Simulation summary

[r²SCAN] β-zinc diphosphide in P2₁/c, #14: ρ = 3.59 g/cc, ΔE vs. competing phases = -121 meV atom⁻¹, atomisation energy per atom = 3.08 eV per atom [measured: density 3.55 g/cm³ (β, monoclinic)]
[Boltzmann equation in the hybrid HSE06] copper(II) metavanadate (CuV₂O₆) in P1̄, #2: fractional contribution of the wave-like channel to κph at T = 300 K (BTE, HSE06 force constants) = 10.00 %, phonon ⟨Γ/ω⟩ at 300 K (HSE06, BTE) = 3.10 %